[r²SCAN+rVV10] unfunctionalized (10-10) face of ZnO in the wurtzite structure, surface O atom (bonded to 2 Zn, and to W of the adsorbate; level with the adsorbate-free surface's top heavy atom) beside the adsorbed product of the step WF5* → WF4* + F* (earlier: WF6 dissociates at its bond to F), coverage 0.75 per nm² (remark: the product may have lower forms): minimum O–Zn bond length = 1.97 Å, longest O-Zn bond distance = 2.04 Å, length of the O-W bond to the adsorbed species = 1.91 Å